At the binary-encounter-Bethe (BEB) theory on Hartree-Fock orbitals with an ωB97M-V threshold level, gaseous RuMe2 (name: dimethylruthenium) (remark: not checked against measurements) shows a total electron-impact ionization cross section at 8 eV of 0.0822 Å², a total electron-impact ionization cross section at 10 eV of 0.658 Å², a total electron-impact ionization cross section at 12 eV of 1.43 Å² and a total electron-impact ionization cross section at 15 eV of 2.99 Å².